DFT-r2SCAN run on Li4NbO4 (I4/m) finished: plasma energy = 3.17 eV, square root of the mean-square Fermi velocity = 11.6 ×10⁵ m/s, ρλ = 56.4 ×10⁻¹⁶ Ω m², lowest free-carrier plasma energy = 0.08 eV, max. plasma freq. = 5.49 eV, best-axis ρλ = 18.8 ×10⁻¹⁶ Ω m²